WC run on Cu2Ta3NbSb6 (Fmm2, no. 42) (remark: doubtful: it includes the strain energy of another functional's geometry) finished: mixing energy relative to CuNb2Sb3 and CuTa2Sb3 in the P-4m2 structure = -0.723 meV/atom
DFT (PBEsol) run on ZnGePAs (I212121, no. 24) finished: density = 4.808 g/cc, ⟨dNN⟩ = 2.374 angstrom, unit-cell edge length a = 5.518 angstrom, cell length b = 5.562 angstrom, c-axis length = 10.98 angstrom, avg. distance from Zn to its 4 NNs = 2.391 angstrom
DFT-LDA run on InSb3S6 (P21/m, no. 11) (remark: doubtful: it includes the strain energy of another functional's geometry) finished: formation enthalpy = -0.31 eV per atom
HSE12s run on (11-20) Cr2AlC surface (R-3m, no. 166), 7.0 Å film finished: magnetic moment per atom = 1.46 Bohr magnetons per atom
r²SCAN-L run on α-AgGaO2 (R-3m, no. 166), Br(O) defect, 25% Br finished: computed E_LUMO − E_HOMO = 0.000 eV
DFT-LDA run on MgSn2O3 (Pmmn, no. 59), neutral Mg(i) defect, 24-atom cell, from the pure elements (remark: doubtful: it includes the strain energy of another functional's geometry) finished: formation energy E_f = -0.50 eV
PET-OMat-S (machine-learned potential) run on Ba3BiAsS8 (P3m1, no. 156) finished: Γ-point frequency of the computational cell's topmost phonon branch = 417.1 1/cm
HSE06+D3(BJ) run on NbSe5 (Cmcm, no. 63), ultrathin sheet, 1 layer finished: N(E) within ~0.2 eV of EF = 0.209 states/eV per atom
DFT (PBEsol) run on RhCo4 (P-6m2, no. 187), Fe(Co) defect (site 1 of 5), 12.5% Fe finished: unit-cell edge length a = 2.540 angstrom, c-axis length = 20.24 angstrom, ⟨dNN⟩ (dopant site, 12-fold coordination) = 2.515 angstrom, change in average atomic volume = 0.755 %
DFT (PBEsol) run on Ti3IrCo2 (P4/mmm, no. 123) finished: unit-cell edge length a = 2.941 angstrom, c-axis length = 9.256 angstrom
r²SCAN+D3(BJ) run on 2H-TaSe2 (P63/mmc, no. 194), O(Se) defect, 1 in 16 finished: substitutional energy = -2.13 eV
PET-OMAD-S (machine-learned potential) run on (001) TaPt surface (Pmma, no. 51), 14.9 Å film finished: surface energy γ = 2.45 J/m2
SG4 run on WPt6In (P4/mmm, no. 123), neutral Pt(W) defect, 32-atom cell, from the pure elements (remark: doubtful: it includes the strain energy of another functional's geometry) finished: formation energy E_f = 0.26 eV
HISS run on (100) Li5CuO4 surface (P-1, no. 2), 13.2 Å film finished: computed lowest direct band-gap energy E_dir = 3.463 eV
r2SCAN meta-GGA run on (010) Rb2LiVS4 surface (Fddd, no. 70), 16.3 Å film finished: surface energy γ = 0.25 J/m2
r²SCAN+rVV10+SOC run on NbRh7 (Fm-3m, no. 225), neutral V(Nb) defect, 32-atom cell, Nb-rich finished: formation energy E_f = 2.90 eV
r2SCAN meta-GGA run on In4GaTe3Se2 (R-3m), (11-20) surface, 6.3 Å film (remark: doubtful: the cell's symmetry or starting geometry may have kept it from a lower structure) finished: surface energy γ = 0.28 J/m2
rMS-RPBEl run on (100) BaAu surface (Pnma, no. 62), 12.4 Å film finished: N(E) within ~0.2 eV of EF = 0.773 states/eV per atom
r²SCAN+D3(BJ)-ATM+SOC run on (001) La2GaN3 surface (C2/c, no. 15), 17.8 Å film finished: ionisation energy = 4.00 eV
optPBE-vdW run on HoSI (Pmmn, no. 59) finished: maximum local spin moment = 3.735 μB
r2SCAN meta-GGA run on (110) TaPd5Zn4 surface (P4/mmm, no. 123), 4.0 Å film finished: WF = 4.47 eV
SCAN0 run on CuHgF5 (C2/m), Al substituting for Hg, 1 in 4 (remark: doubtful) finished: computed widest band gap in the vicinity of the Fermi level = 2.898 eV
HSE06 hybrid DFT run on (001) LaRuIn4 surface (Pmma, no. 51), 14.8 Å film (remark: doubtful: it includes the strain energy of another functional's geometry) finished: surface energy γ = 1.01 J/m2
PBEsol+D3(BJ) run on Mg2STe (R3m, no. 160), neutral V(Mg) defect (next to 3 S and 1 Te), 64-atom cell, from the pure elements (remark: doubtful: it includes the strain energy of another functional's geometry) finished: formation energy E_f = 4.44 eV